Calculated properties

optPBE-vdW predicts that IrTiGeSi (#65) has an E_f of -0.30 eV per atom.